Computed values

Ta(NtBu)(NEt2)3 adsorbed on hydroxylated α-Al2O3(0001), with 15.3 bridging OH per nm², molecularly adsorbed at 0.73 per nm² by RPBE-D3//r²SCAN+rVV10 (remark: not checked against measurements) -> adsorption energy E_ads (negative = exothermic) -1.32 eV